Calculated properties

* BaAl2ZrO6 in P-3m1: DFT (r2SCAN) (remark: doubtful) mean distance from the Ba site to its 6 nearest neighbours 2.592 Å
* In2BaCl2Br2 in C2/m: rVV10 mean distance from the Ba site to its 6 nearest neighbours 3.109 Å
* Ba2Ta2O7 in C2/m: DFT (r2SCAN) mean distance from the Ba site to its 6 nearest neighbours 2.654 Å